[r2SCAN] Cu2PS4 [I-42m], +2.4% biaxial strain in the (001) plane, other dimensions held (remark: without LO-TO splitting): highest-frequency Γ mode without LO–TO splitting = 507 cm^-1
[SevenNet-0 (machine-learned potential)] cubic intermetallic PtCu₃ [Pm-3m, cubic], -1.2% biaxial strain in the (001) plane: energy relative to the unstrained structure = 1.995 meV atom⁻¹, average in-plane stress (σxx + σyy)/2 (tensile > 0) = -2.142 GPa
[r2SCAN] hexagonal Fr₆S₂IBr [P-6m2, hexagonal]: volumetric mass density = 4.842 g/cm^3, average nearest-neighbor distance ⟨dNN⟩ = 3.517 angstrom, lattice parameter a = 8.597 angstrom, c lattice constant = 8.623 angstrom, average S-site bond length (6 nearest neighbors) = 3.321 angstrom
[PBEsol] Nb2Fe3Co [R-3m]: ΔHf = -0.20 eV/atom